DFT results

| Crystal | Space group | Case | Functional | Remark | Result |
|---|---|---|---|---|---|
| monoclinic ZrO2 | P21/c | Nb on Zr's site next to a vacancy of O, charge +1, on the O site with 3 Zr at 2.05 to 2.16 Å | r2SCAN | such values missed their lab check, which had only other elements | initial-state Zr 3d binding-energy shift from the perfect crystal (one atom 2.5 Å from the defect's centre) 0.08 eV; initial-state Zr 3d binding-energy shift from the perfect crystal (one atom 2.6 Å from the defect's centre) 0.24 eV; initial-state Zr 3d binding-energy shift from the perfect crystal (one atom 4.0 Å from the defect's centre) 0.25 eV; initial-state Zr 3d binding-energy shift from the perfect crystal (one atom 4.1 Å from the defect's centre) 0.29 eV |
| zircon (O4SiZr) | - | Zr vacancy defect next to a F dopant on an O site, charge -1 | r2SCAN | such values missed their lab check, which had only other elements | initial-state Zr 3d binding-energy shift from the perfect crystal (one atom 3.0 Å from the defect's centre) -0.38 eV; initial-state Zr 3d binding-energy shift from the perfect crystal (one atom 3.5 Å from the defect's centre) -0.88 eV |